First-principles data

[HSE06] LuTaN2O (P4mm), at 10 GPa: a-axis lattice constant = 3.903 angstrom, c lattice constant = 4.126 angstrom, ρ_calc = 10.57 g/cm³, mean nearest-neighbor separation = 1.992 angstrom, mean bond length between the Lu site and its 4 nearest neighbours = 2.262 angstrom
[HSE06] BeCd3S4 (I-42m), +1% uniaxial strain along [110]: a-axis lattice constant = 5.663 angstrom, c lattice constant = 11.06 angstrom, ρ_calc = 4.442 g/cm³, mean nearest-neighbor separation = 2.289 angstrom, d_min(S–first shell) = 2.132 angstrom, longest center-to-vertex distance in the S coordination polyhedron = 2.138 angstrom
[HSE06] Nb6Mg3O11 (P-3m1, no. 164): a-axis lattice constant = 6.023 angstrom, c lattice constant = 7.441 angstrom, ρ_calc = 5.729 g/cm³, mean nearest-neighbor separation = 2.036 angstrom, d_min(Mg–first shell) = 1.973 angstrom, longest center-to-vertex distance in the Mg coordination polyhedron = 2.080 angstrom; vs measured: a = 6.042, c = 7.466 Å (single crystal, single-crystal X-ray diffraction)
[r²SCAN] Al2CuIr2MnZr2 (Fmm2, no. 42), biaxially strained by +1.5% in the (100) plane: a-axis lattice constant = 8.607 angstrom, cell parameter along the b axis = 8.927 angstrom, c lattice constant = 12.85 angstrom, ρ_calc = 9.947 g/cm³, mean nearest-neighbor separation = 2.652 angstrom, d_min(Ir–first shell) = 2.665 angstrom